DFT results

harmonic transition-state theory on rev-vdW-DF2 predicts that the reaction Ru(dmpd)2* + O* → Ru(CH3C(CH)CHC(CH2)CH3)(dmpd)* + OH* on Ru(10-15) (dmpd: 2,4-dimethylpentadienyl) (remark: this method missed its lab check on barriers; a much lower path may exist) has a log10 of the forward rate constant in s⁻¹ at 200 °C, per site at unit coverages of -3.4, a log10 of the forward rate constant in s⁻¹ at 300 °C, per site at unit coverages of -0.6, a log10 of the forward rate constant in s⁻¹ at 400 °C, per site at unit coverages of 1.3 and a log10(k<sub>rev</sub>/s⁻¹) at 300 °C, per site at unit coverages of -10.7. HSE06-D3(BJ)//r²SCAN+rVV10 gives the reaction Hf(acac)3* + Hacac(g) → Hf(acac)4* + H* (on O) at a top Hf atom (originally bonded to 6 O) on unmodified (-111) face of monoclinic-phase HfO<sub>2</sub> (1.31 nm² surface cell) (remark: not checked against measurements; a state may be metastable; crowded by its periodic images) a ΔE<sub>rxn</sub> for the ligand-uptake step of -0.64 eV. PBEsol on HSE06 geometries predicts that the (N<sub>i</sub>–N<sub>i</sub>) defect complex in m-HfO<sub>2</sub> (charge +1, spin 1/2, about C1 symmetry, nucleus: Hf with 7 O at 2.08 to 2.30 Å and 1 N at 2.39 Å, 3.27 Å from the atom with the most spin) (remark: this charge is never the stable one) has a spin-up minus spin-down electron count in the atom's Voronoi cell of 0.023 electrons. transition-state theory on r²SCAN+rVV10 (no better than guessing on published processes) predicts that the initial uptake of MoCl5 after the inhibitor aniline (100 Pa; a full layer wherever it stays) on bare Mo(110) versus dried amorphous SiO2, with strained, exposed Si and 1.4 free OH per nm² (precursor at 10 Pa) (remark: this method missed its lab check on sticking probabilities; first steps on ideal surfaces, not a film's selectivity; one patch of a glass that a learned potential made; the slab has a lower form; this approach missed its lab check on selectivity; uptake on dried SiO2 is rough) has a log10 of the uptake rate on Mo(110) over that on dried SiO2 (250 °C) of 10.1. r²SCAN+rVV10 gives the reaction O-[C5H15N2Si]* + MoO2Cl2 → O-MoOCl2(O[C5H15N2Si])* at a full inhibitor layer of tris(dimethylamino)(methyl)silane (bound by SiMe(NMe2)3 + H* → SiC5H15N2* + C2H7N; 1.4 per nm²) on amorphous SiO<sub>2</sub> with 4.1×10¹⁴ OH/cm² (1.45 nm² supercell) (remark: not checked against measurements; a higher saddle may lie on the way; an unconfirmed saddle; one patch of a glass that a learned potential made; other bonds change too; the slab has a lower form) an E<sub>TS</sub> − E(separated reactants) of -0.16 eV and an activation energy E<sub>a</sub> referenced to the adsorbed state of 0.48 eV. r²SCAN-D4//PBE0-D3(BJ) gives the gas-phase reaction HfEt(NMe2)3 → HfEt(NMe2)2 + NMe2 (remark: not checked against measurements) an enthalpy of bond dissociation at 298 K of 375.7 kJ/mol. rev-vdW-DF2 predicts that CH2CNH adsorbed on Rh(111) has a ΔZPE of adsorption of 0.07 eV, a net charge of the adsorbed species by Bader analysis of -0.36 e, a work-function difference between the surface with and without the adsorbate, one adsorbate per 1.01 nm² of -0.66 eV and a highest harmonic vibrational frequency of the adsorbate of 3332 cm⁻¹. scalar-relativistic r²SCAN gives a pair of neutral Cr atoms in vacuum (lowest-energy spin-unrestricted solution found) a number of excess majority-spin electrons at a distance of 0.5 Å of 0.00, a number of excess majority-spin electrons at a distance of 0.6 Å of 0.00, a number of excess majority-spin electrons at a distance of 0.7 Å of 0.00, a number of excess majority-spin electrons at a distance of 0.8 Å of 0.00, a number of excess majority-spin electrons at a distance of 0.9 Å of 0.00 and a number of excess majority-spin electrons at a distance of 1 Å of 0.00. PBEsol gives chlorine hopping between interstitial positions in hexagonal GaN (path: the lowest for long-range travel within one plane, charge -1) (remark: not checked against measurements) an activation energy for migration of 1.15 eV. r²SCAN on r²SCAN+rVV10 geometries predicts that intact adsorbed ZrCp(NMe2)3 on clean Si(100)-p(2×2) with buckled dimers (adsorbate coverage of 0.85 per nm²) (remark: partly dissociated, with a bond stretched by over 18%) has a vacuum-level shift upon adsorption (vs. the adsorbate-free surface) of -1.72 eV. r²SCAN + Landauer transport gives interstitial B at the (112)[1-10] symmetric tilt grain boundary in θ-CuAl2 (1.21 solute atoms per nm²) (remark: this method missed its lab check on pure metals' clean boundaries; may include another fault beside the boundary; a lower structure may exist; the solute hardly binds there; the solute's site lies off the boundary plane; may not be converged) a change in specific resistance relative to the clean grain boundary of 0.157 fΩ m², a Sharvin-corrected specific resistance of 0.745 fΩ m², a mean electron reflection probability of 42.6 % and a G/A (Landauer) of 0.5712 ×10¹⁵ S/m². rev-vdW-DF2 predicts that cyclic surface species [CH(SiI<sub>3</sub>)CHCHCHCH] on the Si termination of NiSi<sub>2</sub>(111) (remark: this method missed its lab check) has an E<sub>ads</sub> (negative if bound) of -1.69 eV and a formation energy w.r.t. HI(g) + SiH<sub>4</sub>(g) + CH<sub>4</sub>(g) + H<sub>2</sub>(g) of 2.12 eV.